orthorhombic RhSi (Pnma), osmium diffusion by exchange with a vacancy, on Rh's site, paired with a vacancy of Rh, axes b < a < c | optB86b-vdW on r2SCAN geometries (remark: the same calculation in r2SCAN missed its lab check) | E_a for diffusion at constant c_v 2.94 eV
orthorhombic TiSi (Pnma), rhodium diffusion by exchange with a vacancy, on Si's site, paired with a vacancy of Si, axes b < c < a | optB86b-vdW on r2SCAN geometries (remark: the same calculation in r2SCAN missed its lab check; an upper bound) | E_a for diffusion at constant c_v 1.84 eV
hexagonal ZrB2 (P6/mmm), manganese diffusion by exchange with a vacancy, on Zr's site, paired with a vacancy of Zr | r2SCAN meta-GGA (remark: this method missed its lab check; may not be converged with the cell's size) | E_a for diffusion at constant c_v 5.08 eV
RuSi (Pm-3m), Pt migration by the vacancy mechanism, on Si's site, paired with a vacancy of Si | optB86b-vdW on r2SCAN geometries (remark: the same calculation in r2SCAN missed its lab check; an upper bound) | E_a for diffusion at constant c_v 2.41 eV
tetragonal Al3Nb (I4/mmm), osmium diffusion by exchange with a vacancy, on Al's site, paired with a vacancy of Al | r2SCAN meta-GGA (remark: this method missed its lab check) | E_a for diffusion at constant c_v 1.07 eV
trigonal V2N (P-31m), silicon diffusion by exchange with a vacancy, on V's site, paired with a vacancy of V | RPBE on r2SCAN geometries (remark: the same calculation in r2SCAN missed its lab check) | E_a for diffusion at constant c_v 1.99 eV
tetragonal Ti2N (P42/mnm), potassium diffusion by exchange with a vacancy, on Ti's site, paired with a vacancy of Ti | r2SCAN meta-GGA (remark: this method missed its lab check) | E_a for diffusion at constant c_v 1.61 eV
cubic AlIr (Pm-3m), chromium diffusion by exchange with a vacancy, on Al's site, paired with a vacancy of Al | optB86b-vdW on r2SCAN geometries (remark: the same calculation in r2SCAN missed its lab check) | E_a for diffusion at constant c_v 3.34 eV
hexagonal TaN (P-62m), scandium diffusion by exchange with a vacancy, on Ta's site, paired with a vacancy of Ta | PBEsol on r2SCAN geometries (remark: the same calculation in r2SCAN missed its lab check; may not be converged with the cell's size) | E_a for diffusion at constant c_v 4.31 eV
cubic AlOs (Pm-3m), cadmium diffusion by exchange with a vacancy, on Al's site, paired with a vacancy of Al | PBEsol on r2SCAN geometries (remark: the same calculation in r2SCAN missed its lab check; an upper bound) | E_a for diffusion at constant c_v 3.31 eV
cubic Al2Au (Fm-3m), beryllium diffusion by exchange with a vacancy, on Al's site, paired with a vacancy of Al | optB86b-vdW on r2SCAN geometries (remark: the same calculation in r2SCAN missed its lab check) | E_a for diffusion at constant c_v 1.13 eV
cubic ZrC (Fm-3m), hafnium diffusion by exchange with a vacancy, on Zr's site, paired with a vacancy of Zr | RPBE on r2SCAN geometries (remark: the same calculation in r2SCAN missed its lab check; a lower resting form isn't counted; a lower path may be missing) | E_a for diffusion at constant c_v 4.75 eV
hexagonal AlTi2C (P63/mmc), gold diffusion by exchange with a vacancy, on Al's site, paired with a vacancy of Al | r2SCAN meta-GGA (remark: this method missed its lab check) | E_a for diffusion at constant c_v 0.72 eV
orthorhombic Ni2Si (Pnma), beryllium diffusion by exchange with a vacancy, on Ni's site, paired with a vacancy of Ni, axes b < a < c | r2SCAN meta-GGA (remark: this method missed its lab check) | E_a for diffusion at constant c_v 1.09 eV
cubic AlNi (Pm-3m), chromium diffusion by exchange with a vacancy, on Al's site, paired with a vacancy of Al | optB86b-vdW on r2SCAN geometries (remark: the same calculation in r2SCAN missed its lab check) | E_a for diffusion at constant c_v 2.15 eV
VN (P-6m2), Zn migration by the vacancy mechanism, on V's site, paired with a vacancy of V | PBEsol on r2SCAN geometries (remark: the same calculation in r2SCAN missed its lab check; a structure wasn't relaxed in its final electronic state) | E_a for diffusion at constant c_v 2.27 eV